{"compound": "monoclinic Ni3Cu13", "space_group": "#12", "method": "r²SCAN", "density ρ [g cm⁻³]": 9.31, "decomposition energy (negative if stable) [meV per atom]": 15, "cohesive energy (E_coh) [eV atom⁻¹]": 4.01, "density of states at the Fermi level [per eV per atom]": 0.40}
{"compound": "tetragonal TiWCu", "space_group": "#129", "method": "revTPSS", "density ρ [g cm⁻³]": 11.40, "density of states at the Fermi level [per eV per atom]": 0.53}
{"compound": "orthorhombic Fe5Ir", "space_group": "#65", "method": "r²SCAN", "density ρ [g cm⁻³]": 10.55, "decomposition energy (negative if stable) [meV per atom]": 2, "cohesive energy (E_coh) [eV atom⁻¹]": 5.19, "density of states at the Fermi level [per eV per atom]": 0.47}
{"compound": "SrDy2O4", "space_group": "Pnma", "method": "r²SCAN", "density ρ [g cm⁻³]": 7.75, "decomposition energy (negative if stable) [meV per atom]": -10}
{"compound": "tetragonal AgZn2InTe4", "space_group": "#121", "method": "r²SCAN+rVV10", "density ρ [g cm⁻³]": 5.83, "decomposition energy (negative if stable) [meV per atom]": 10, "cohesive energy (E_coh) [eV atom⁻¹]": 2.80}
{"compound": "orthorhombic Zn2GeSiN4", "space_group": "#31", "method": "r²SCAN", "density ρ [g cm⁻³]": 5.54, "decomposition energy (negative if stable) [meV per atom]": 40, "cohesive energy (E_coh) [eV atom⁻¹]": 4.44}
{"compound": "chalcopyrite MgSnAs2", "space_group": "#122", "method": "rev-vdW-DF2", "density ρ [g cm⁻³]": 4.33, "decomposition energy (negative if stable) [meV per atom]": 4}
{"compound": "alpha-molybdenum digermanide", "experimental value": "MoGe2 (β, MoSi2 type, I4/mmm): density = 8.91 g/cm³ (X-ray)", "method": "r²SCAN", "density ρ [g cm⁻³]": 8.49, "decomposition energy (negative if stable) [meV per atom]": -78, "cohesive energy (E_coh) [eV atom⁻¹]": 4.60, "density of states at the Fermi level [per eV per atom]": 0.10}
{"compound": "Zn3BeSe4", "space_group": "P-43m", "method": "r²SCAN", "density ρ [g cm⁻³]": 5.09, "decomposition energy (negative if stable) [meV per atom]": 17, "cohesive energy (E_coh) [eV atom⁻¹]": 3.15}
{"compound": "insizwaite (platinum dibismuthide)", "experimental value": "density = 13.526 g/cm³ (pyrite, 298 K)", "method": "r²SCAN", "density ρ [g cm⁻³]": 13.13, "decomposition energy (negative if stable) [meV per atom]": 13, "cohesive energy (E_coh) [eV atom⁻¹]": 3.68, "density of states at the Fermi level [per eV per atom]": 0.28}
{"compound": "B2 ScRu", "space_group": "#221", "experimental value": "density = 7.4 g/cm³ (B2)", "method": "revTPSS", "density ρ [g cm⁻³]": 7.56, "density of states at the Fermi level [per eV per atom]": 0.85}
{"compound": "hexagonal Ba2Mn2Bi2O", "space_group": "#194", "method": "r²SCAN", "density ρ [g cm⁻³]": 6.72, "decomposition energy (negative if stable) [meV per atom]": -40, "cohesive energy (E_coh) [eV atom⁻¹]": 3.82}
{"compound": "orthorhombic Zr3B4", "space_group": "#71", "method": "r²SCAN", "density ρ [g cm⁻³]": 6.20, "decomposition energy (negative if stable) [meV per atom]": 37, "cohesive energy (E_coh) [eV atom⁻¹]": 6.83, "density of states at the Fermi level [per eV per atom]": 0.41}
{"compound": "Ca3Ti5O12", "space_group": "R-3c", "method": "r²SCAN+U", "density ρ [g cm⁻³]": 3.67, "decomposition energy (negative if stable) [meV per atom]": 9}
{"compound": "AsTe", "space_group": "Fm-3m", "method": "r²SCAN+rVV10", "density ρ [g cm⁻³]": 6.63, "decomposition energy (negative if stable) [meV per atom]": 125, "cohesive energy (E_coh) [eV atom⁻¹]": 2.66, "density of states at the Fermi level [per eV per atom]": 0.48}
{"compound": "hexagonal Pr2PdSi3", "space_group": "#191", "method": "r²SCAN", "density ρ [g cm⁻³]": 6.13, "decomposition energy (negative if stable) [meV per atom]": -82, "density of states at the Fermi level [per eV per atom]": 0.46}
{"compound": "rhombohedral InSiS3", "space_group": "#148", "method": "r²SCAN", "density ρ [g cm⁻³]": 3.48, "decomposition energy (negative if stable) [meV per atom]": 12, "cohesive energy (E_coh) [eV atom⁻¹]": 3.91}
{"compound": "Ba3GeO", "space_group": "Pnma", "method": "r²SCAN", "density ρ [g cm⁻³]": 5.35, "decomposition energy (negative if stable) [meV per atom]": -29, "cohesive energy (E_coh) [eV atom⁻¹]": 4.08}
{"compound": "orthorhombic perovskite strontium hafnate", "space_group": "#62", "experimental value": "density = 7.6 g/cm³ (orthorhombic perovskite)", "method": "r²SCAN+rVV10", "density ρ [g cm⁻³]": 7.71, "decomposition energy (negative if stable) [meV per atom]": -51, "cohesive energy (E_coh) [eV atom⁻¹]": 7.15}
{"compound": "orthorhombic La3Si", "space_group": "#62", "method": "r²SCAN", "density ρ [g cm⁻³]": 5.61, "decomposition energy (negative if stable) [meV per atom]": 1, "cohesive energy (E_coh) [eV atom⁻¹]": 4.56, "density of states at the Fermi level [per eV per atom]": 0.62}
{"compound": "rhombohedral Ga2Hf5N3", "space_group": "#166", "method": "r²SCAN", "density ρ [g cm⁻³]": 12.22, "decomposition energy (negative if stable) [meV per atom]": 49, "cohesive energy (E_coh) [eV atom⁻¹]": 6.53, "density of states at the Fermi level [per eV per atom]": 0.30}
{"compound": "trigonal Fe5Sn", "space_group": "#164", "method": "GGA-PBEsol", "density ρ [g cm⁻³]": 8.86, "decomposition energy (negative if stable) [meV per atom]": 81, "density of states at the Fermi level [per eV per atom]": 0.79}
{"compound": "trigonal YZr2N3", "space_group": "#164", "method": "r²SCAN", "density ρ [g cm⁻³]": 6.79, "decomposition energy (negative if stable) [meV per atom]": 10, "cohesive energy (E_coh) [eV atom⁻¹]": 6.94, "density of states at the Fermi level [per eV per atom]": 0.26}
{"compound": "tetragonal Cs2HgGeTe4", "space_group": "#121", "method": "r²SCAN+rVV10", "density ρ [g cm⁻³]": 5.76, "decomposition energy (negative if stable) [meV per atom]": 1, "cohesive energy (E_coh) [eV atom⁻¹]": 2.71}
{"compound": "monoclinic Sr3Zn2P4", "space_group": "#12", "method": "r²SCAN+rVV10", "density ρ [g cm⁻³]": 4.22, "decomposition energy (negative if stable) [meV per atom]": -2, "cohesive energy (E_coh) [eV atom⁻¹]": 3.63}
{"compound": "monoclinic ScV2O6", "space_group": "#14", "method": "r²SCAN+U", "density ρ [g cm⁻³]": 4.44, "decomposition energy (negative if stable) [meV per atom]": 50}
{"compound": "hexagonal Hf5CuSb3", "space_group": "#193", "method": "r²SCAN", "density ρ [g cm⁻³]": 12.16, "decomposition energy (negative if stable) [meV per atom]": -22, "cohesive energy (E_coh) [eV atom⁻¹]": 5.36, "density of states at the Fermi level [per eV per atom]": 0.42}
{"compound": "spinel Y2CdTe4", "space_group": "#227", "method": "r²SCAN", "density ρ [g cm⁻³]": 5.32, "decomposition energy (negative if stable) [meV per atom]": 17, "cohesive energy (E_coh) [eV atom⁻¹]": 3.99}
{"compound": "rhombohedral Ba3In4O9", "space_group": "#155", "method": "r²SCAN+rVV10", "density ρ [g cm⁻³]": 6.91, "decomposition energy (negative if stable) [meV per atom]": 19, "cohesive energy (E_coh) [eV atom⁻¹]": 4.99}
{"compound": "monoclinic Sc2GeTe4", "space_group": "#12", "method": "r²SCAN+rVV10", "density ρ [g cm⁻³]": 5.45, "decomposition energy (negative if stable) [meV per atom]": 47, "cohesive energy (E_coh) [eV atom⁻¹]": 4.22}
{"compound": "zinc-blende InSb", "space_group": "F-43m", "experimental value": "density = 5.789 g/cm³ (cubic, single crystal, 298 K), cohesive energy = 2.8 eV per atom (zincblende)", "method": "r²SCAN", "density ρ [g cm⁻³]": 5.58, "decomposition energy (negative if stable) [meV per atom]": -233, "cohesive energy (E_coh) [eV atom⁻¹]": 2.72, "density of states at the Fermi level [per eV per atom]": 0.00}
{"compound": "C36 MgNi2", "method": "r²SCAN", "density ρ [g cm⁻³]": 6.14, "decomposition energy (negative if stable) [meV per atom]": -66, "cohesive energy (E_coh) [eV atom⁻¹]": 3.84, "density of states at the Fermi level [per eV per atom]": 0.75}